- BaCuSF (barium copper sulfur fluoride) (P4/nmm, No. 129), (100) surface, thickness t = 12.1 Å: HSE06 ionization energy 4.15 eV
- Sc3Zn4Al2 (C2/m): LDA D(E) averaged from about 0.2 eV below to about 0.2 eV above E$_{F}$ 0.686 states/eV per atom
- ScAsSe (Pnma, No. 62): PBEsol average volume per atom 19.0 Å^3/atom
- MgAg$_{2}$GeSe$_{4}$ (I$\bar{4}$, No. 82), lead dopant on a silver site (PbAg) (site 2 of 2), sublattice concentration 1/8: r2SCAN+rVV10 calculated maximum gap around the Fermi energy 0.671 eV, calculated E$_{gap}$ (HOMO-LUMO) 0.000 eV